Computed values

* monoclinic wolframite scandium niobate: r2SCAN total magnetic moment per atom 0.00 μ_B/atom
* CsRh2TlPb5 (Cmmm): PBE total magnetic moment per atom 0.00 μ_B/atom
* tetragonal Ta4NbC5 (I4/m, no. 87): r2SCAN total magnetic moment per atom 0.00 μ_B/atom
* rhombohedral TiSnO3 (R-3c, no. 167): r2SCAN total magnetic moment per atom 0.00 μ_B/atom
* 1T-titanium diselenide: r2SCAN+D4 total magnetic moment per atom 0.00 μ_B/atom
* monoclinic W4TcP5 (Cm, no. 8): PBEsol total magnetic moment per atom 0.00 μ_B/atom
* tetragonal GeS2 (germanium disulfide) (P42/nmc, no. 137): r2SCAN+D4 total magnetic moment per atom 0.00 μ_B/atom
* hexagonal CaHoAl6 (P-6m2, no. 187): r2SCAN (remark: 4f moments left out) total magnetic moment per atom 0.00 μ_B/atom
* orthorhombic silicon disulfide: r2SCAN total magnetic moment per atom 0.00 μ_B/atom
* tetragonal Li2Ce4N4S3 (I4/mmm, no. 139): r2SCAN+rVV10 total magnetic moment per atom 0.00 μ_B/atom
* rhombohedral CaY2Se4 (R-3m, no. 166): HSE06+D3 total magnetic moment per atom 0.00 μ_B/atom
* orthorhombic Lu2Te3 (lutetium(III) telluride) (Cmc21, no. 36): r2SCAN+rVV10 total magnetic moment per atom 0.00 μ_B/atom
* Na2Zn2O3 (P21/c): r2SCAN total magnetic moment per atom 0.00 μ_B/atom
* rhombohedral RbKBi2O6 (R-3, no. 148): r2SCAN total magnetic moment per atom 0.00 μ_B/atom
* rhombohedral TmScS3 (R-3, no. 148): r2SCAN (remark: 4f moments left out) total magnetic moment per atom 0.00 μ_B/atom
* orthorhombic Li2CdSiO4 (Pmn21, no. 31): LDA total magnetic moment per atom 0.00 μ_B/atom
* tetragonal Pd4In (I4/m, no. 87): r2SCAN total magnetic moment per atom 0.00 μ_B/atom
* hexagonal LiOs (P-6m2, no. 187): PBE total magnetic moment per atom 0.00 μ_B/atom
* tetragonal La2LuO4I (P4/mmm, no. 123): r2SCAN+rVV10 total magnetic moment per atom 0.00 μ_B/atom
* Rb26Si6O25 (P-1): r2SCAN total magnetic moment per atom 0.00 μ_B/atom
* orthorhombic Sr2Y2CuGa3 (Pmm2, no. 25): r2SCAN total magnetic moment per atom 0.04 μ_B/atom
* monoclinic Ni2Pt4Al2H (Pm, no. 6): r2SCAN total magnetic moment per atom 0.00 μ_B/atom
* LaNi3 (R-3m): r2SCAN total magnetic moment per atom 0.07 μ_B/atom
* cubic CaThIr (F-43m, no. 216): r2SCAN+rVV10 total magnetic moment per atom 0.00 μ_B/atom